r²SCAN gives a Zn atom (bonded to 4 O; 3.96 Å from the defect) at an O vacancy holding two H (charge +2; as one H on metal and a hydroxyl; the missing O was bonded to 3 Ga; nearest metals Ga at 1.6 Å, Ga at 2.6 Å, Ga at 3.0 Å, Ga at 3.3 Å and Ga at 3.3 Å) in non-crystalline Ga-Zn oxide of metal composition Ga:Zn = 5:1 (remark: such values missed their lab check; a learned potential made the glass) a quadrupole coupling C_Q of ⁶⁷Zn of 37.4 MHz and a field-gradient asymmetry η of 0.71.
LAK ΔSCF on r²SCAN geometries predicts that an O atom (of a hydroxyl; neighbours In at 2.16 Å (which has 6 O), In at 2.19 Å (6 O), In at 2.40 Å (4 O); H at 0.970 Å; 0.97 Å from the defect) at interstitial H (charge -1; as a hydroxyl; nearest metals In at 2.5 Å, In at 2.5 Å, In at 2.6 Å, In at 2.8 Å and Ga at 3.0 Å) in non-crystalline In-Ga oxide of metal composition In:Ga = 1:1 (remark: a learned potential made the glass; metals trap two of the electrons, and in HSE06 such forms are almost never as stable as charge +1; includes a lasting rearrangement of the glass; without the cell's charged background, about 0.2 eV higher per unit of positive charge) has a core-level O 1s binding-energy shift (relative to its element's mean in the defect-free film) of 1.83 eV.
optB88-vdW//rev-vdW-DF2 gives SiH3Cl(ads) → SiH2Cl(ads) + H(ads) on Si-terminated PtSi(011), axes b < a < c, at an Pt precoverage of 17.7 nm⁻² (1.58 nm² cell) (remark: the same calculation in rev-vdW-DF2 missed its lab check on clean surfaces' barriers; an adsorbed state may be short-lived; the path may rise further; only an estimate, as no saddle converged; further bonds break past the saddle; the top lies below the separated reactants or products) a reverse activation barrier from the separately adsorbed products of 1.14 eV.
HSE06 predicts that the complex formed by a Li-on-Zn substitution and a S-on-O substitution (LiZn–SO) in ZnO (charge 0, spin 1/2, about Cs symmetry, nucleus: S with 3 Zn at 2.28 to 2.30 Å and 1 Li at 2.43 Å, part of the defect and with the most spin) (remark: this charge is never the stable one) has a quadrupole coupling eQVzz/h of ³³S of -33.5 MHz, a field-gradient asymmetry η of 0.02, a net spin on the atom (in its Voronoi cell) of 0.599 electrons, a net s spin on the atom (in its PAW sphere) of 0.013 electrons and a net p spin on the atom (in its PAW sphere) of 0.390 electrons.
r²SCAN predicts that a La-on-Nb substitution (LaNb) in tetragonal Nb4N3 (space group I4/mmm) (the lowest of the inequivalent sites) (remark: not checked against measurements) has a solution energy (against bulk La and bulk Nb) of 1.76 eV.
optB88-vdW//rev-vdW-DF2 predicts that the dissociation of adsorbed CH3CCH into adsorbed CH2CCH and H on Rh(100) (remark: the same calculation in rev-vdW-DF2 missed its lab check) has an activation barrier from the adsorbed reactant of 0.63 eV and an energy of the transition state relative to the gas-phase reactant of -2.54 eV.
DD-r²SCAN gives the complex formed by a P-on-Si substitution and a P-on-Si substitution (PSi–PSi) in beta-Si3N4 (net spin 1 μB at charge +1 and 0 μB at charge 0, in a metastable form at charge +1) (remark: it has rearranged away from the named sites; one charge is never the lowest (negative U); such values missed their lab check) an emission width at 0 K (electron capture at charge +1) of 0.74 eV and an emission width at 0 K (hole capture at charge 0) of 0.62 eV.
harmonic transition-state theory on rev-vdW-DF2 predicts that H transfer to the surface (SiH3N(CH3)2* → SiH2N(CH3)2* + H*) on the Si-terminated (112) slab of tetragonal WSi2 with a preadsorbed W layer of 18.5 atoms nm⁻² (1.24 nm² cell) (remark: this method missed its lab check on clean surfaces' barriers; the saddle has no imaginary mode on a rigid slab; the layer is metastable; may be too fast, as any rise to the separated fragments isn't counted) has a log10 of the reaction probability per collision from the gas (300 °C) of 0.0.
r²SCAN+rVV10 on rev-vdW-DF2 geometries gives an ordered monolayer of the phosphonic acid C10H6F17O3P (R-PO(OH)2 → RPO3H* + ½ H2, R = 1H,1H,2H,2H-perfluorodecyl) on bare (110)-oriented NiAl surface (remark: this kind of calculation missed its lab check) a packing density with the lowest energy per molecule (out of 2.47, 2.89 and 3.46) of 2.89 molecules/nm².
GGA-PBEsol predicts that the band of the umbrella of CH3 bonded to Ru and Si (2 modes per cell) at the reacting site before the step SiMe3* → SiMe2* + Me* (earlier: SiMe3(NMe2) dissociates at its bond to NMe2) on pristine Ru(0001) slab (1.0 nm² cell) (remark: such values missed their lab check in r2SCAN+rVV10) has a harmonic wavenumber (intensity-weighted mean) of 1265 cm-1.
r²SCAN on r²SCAN+rVV10 geometries predicts that a surface O atom (bonded to 3 Al, and to Sn of the adsorbate; 0.1 Å below the adsorbate-free surface's top heavy atom; one of 2 alike) beside intact adsorbed SnCl4 on bare α-Al2O3(0001) (coverage 0.73 per nm²) (remark: partly dissociated, with a bond stretched by over 18%; at best metastable, as a reacted form is lower) has a Bader charge of O (ground state) of -1.56 e and a Bader charge of O (with the core hole, counting its charge) of -0.93 e.
TASK gives a •N≡Ga3 dangling bond with an added Cl, near the interface of Si3N4 on polar-face Al0.25Ga0.75N (1.0 Å into the Al0.25Ga0.75N from interface 2, the N face, (000-1), of Al0.25Ga0.75N against Si3N4) (remark: one site in one model; a metastable level in HSE06; a lower structure may be missing; the passivant also bonds to other atoms; the passivant doesn't stay bonded at the defect; the defect moves or rebonds away from this site; the same calculation in HSE06 missed its lab check) a transition level above valence band of Al0.25Ga0.75N (0/-1) of 1.66 eV.
PBEsol on HSE06 geometries predicts that the complex formed by an Y-on-Al substitution and a Zr-on-Al substitution (YAl–ZrAl) in AlN (charge 0, spin 1/2, about Cs symmetry, nucleus: Al with 4 N at 1.84 to 1.90 Å, 5.59 Å from the atom with the most spin, mean of 2 alike) has a quadrupole coupling eQVzz/h of ²⁷Al of 3.30 MHz and a net spin on the atom (in its Voronoi cell) of 0.001 electrons.
transition-state theory with Eckart tunneling on r²SCAN-D4//ωB97X-D3(BJ) gives the gas-phase protolysis Hf(N(CH3)2)3Cp + N2H4 → Hf(N(CH3)2)3(NH2NH) + CpH (remark: the same calculation in ωB97M-V missed its lab check on rates) a log10 of the rate constant in cm³ molecule⁻¹ s⁻¹ (100 °C, high-pressure limit) of -23.4, a log10 of the rate constant in cm³ molecule⁻¹ s⁻¹ (200 °C, high-pressure limit) of -21.7, a log10 of the rate constant in cm³ molecule⁻¹ s⁻¹ (300 °C, high-pressure limit) of -20.5 and a log10 of the rate constant in cm³ molecule⁻¹ s⁻¹ (400 °C, high-pressure limit) of -19.7.
B2GP-PLYP-D3(BJ)//ωB97X-D3(BJ) gives gaseous Pd(NH2)(acac) (name: (acetylacetonato)(amido)palladium) (remark: not checked against measurements) an adiabatic ionization energy of 7.55 eV, a vertical electron affinity of 1.00 eV and an adiabatic electron affinity of 1.51 eV.
PBEsol on HSE06 geometries predicts that the complex formed by a F-on-O substitution and an In-on-Sn substitution (FO–InSn) in tetragonal rutile SnO2 (charge +1, spin 1/2, about Cs symmetry, nucleus: F with 2 Sn at 2.16 to 2.17 Å and 1 In at 2.32 Å, part of the defect, 3.33 Å from the atom with the most spin) (remark: in a test radical the isotropic part was over 25% off the all-electron value) has an isotropic ¹⁹F hyperfine coupling a of -4.02 MHz and an axial ¹⁹F hyperfine coupling b (A∥ = a + 2b) of -0.05 MHz.
r²SCAN with a full core hole gives an O atom (neighbours Ga at 1.81 Å (which has 4 O), In at 2.11 Å (6 O), In at 2.34 Å (5 O); 3.36 Å from the defect) at an O vacancy (charge +2; the missing O was bonded to 1 Ga and 2 Zn; nearest metals Zn at 2.3 Å, Ga at 2.3 Å, Ga at 3.0 Å, Zn at 3.2 Å and Ga at 3.8 Å) in a-InGaZnO4 (low density, 5.53 g/cc) (remark: such values missed their lab check; a learned potential made the glass; includes a lasting rearrangement of the glass) a shift of the onset of the O K-edge absorption (relative to the same atom without the defect) of -0.21 eV and a shift of the centroid of the O K-edge absorption (relative to the same atom without the defect) of 0.20 eV.
ωB97M-V/SMD//B3LYP-D4 gives HF-mediated Si–O bond scission in the SiO2 model cluster Si(OH)F2-OSiH3 in water (1 further explicit water, etchant at 1 mol/L, associative path) (remark: this method missed its lab check) a Gibbs energy of the third intermediate relative to the separated reactants (adduct, 25 °C) of 25.9 kJ/mol and a Gibbs energy of the product complex relative to the separated reactants (25 °C) of 21.0 kJ/mol.
optB88-vdW//rev-vdW-DF2 gives Al(CH3CH(CH2)CH3)3F* → Al(CH3CH(CH2)CH3)2F* + CH3CH(CH2)CH3* on the Al/Ru-terminated RuAl(110) surface (remark: the same calculation in rev-vdW-DF2 missed its lab check) an activation barrier from the adsorbed reactant of 0.40 eV.
binary-encounter-Bethe (BEB) theory on Hartree-Fock orbitals with an ωB97M-V threshold predicts that gaseous InCl2(iPr-amd) (name: dichloro(N,N'-diisopropylacetamidinato)indium) (remark: not checked against measurements) has an electron-impact ionization rate coefficient (Maxwellian electrons, kT = 2 eV) of 6.3e-16 m³/s, an electron-impact ionization rate coefficient (Maxwellian electrons, kT = 3 eV) of 5.3e-15 m³/s, an electron-impact ionization rate coefficient (Maxwellian electrons, kT = 5 eV) of 3.7e-14 m³/s and an electron-impact ionization rate coefficient (Maxwellian electrons, kT = 10 eV) of 2.1e-13 m³/s.
optB88-vdW on rev-vdW-DF2 geometries gives an ordered monolayer of the amine C4H11N (R-NH2 → RNH2*, R = butyl) on pristine (110) facet of Cu (3.72 molecules per nm², 1 per cell) (remark: not checked against measurements; a thicker slab binds a little more weakly) a reaction energy per molecule (from the uncoated surface and the gas, negative if favourable) of -1.27 eV.
DD-RSH-CAM gives a Cd-on-Ta substitution (CdTa) in anosovite-type Ta3N5 (on the 8f site with 6 N neighbours at a mean 2.09 Å) a transition level above valence band (+3/+1) of 1.07 eV, a transition level below conduction band (+3/+1) of 1.24 eV, a transition level above valence band (+1/0) of 1.25 eV and a transition level below conduction band (+1/0) of 1.06 eV.
r²SCAN predicts that Si3Ge (P-4m2) with Ga on 0.694% of the Si sites (2.5×10²⁰ cm⁻³) (ordered alloy, periodic array of neutral dopants, site beside 2 Si and 2 Ge, at the undoped r2SCAN lattice, a competing form, moved to the site beside 4 Si, site symmetry -42m) (remark: not checked against measurements) has an energy relative to the preferred form with site symmetry mm2 of 0.12 eV, a mean nearest-neighbor distance of Ga of 2.383 Å and a displacement of Ga from the lattice site of 0.00 Å.
RPBE//rev-vdW-DF2 gives the reaction Al(N(CH3)2)* → Al* + N(CH3)2* on Al/Rh-terminated RhAl(110) precovered with 4.0 Cl per nm² (1.01 nm² cell) (remark: the layer rearranges into a higher form than its reference, and a lower one may exist; an adsorbed state may be short-lived; the barrier may be too high, as the path starts above the reactants' lowest state) a reverse activation barrier from the separately adsorbed products of 0.40 eV.